Calculated properties

clean (110) surface of molybdenum, C atom (in C8H13Pt; bonded to H and 2 C, and to 2 Mo of the surface) of the adsorbed product of the step Pt(MeCp)Me3 → Pt(MeCp)Me2* + Me*, adsorbed at an areal density of 0.89/nm² by r2SCAN ΔSCF on r2SCAN+rVV10 geometries (remark: not checked against measurements; the product may have lower forms) → core-level C 1s binding-energy shift (relative to C bonded to H, 2 C and Pt in gaseous Pt(MeCp)Me3, 1.43, 1.43 and 2.33 Å from its heavy neighbours, after adding the adsorbate-free surface's work function) -1.23 eV, initial-state part of the C 1s shift (relative to C bonded to H, 2 C and Pt in gaseous Pt(MeCp)Me3, 1.43, 1.43 and 2.33 Å from its heavy neighbours, after adding the adsorbate-free surface's work function) 1.25 eV, final-state (screening) part of the C 1s shift (relative to C bonded to H, 2 C and Pt in gaseous Pt(MeCp)Me3, 1.43, 1.43 and 2.33 Å from its heavy neighbours, after adding the adsorbate-free surface's work function) -2.48 eV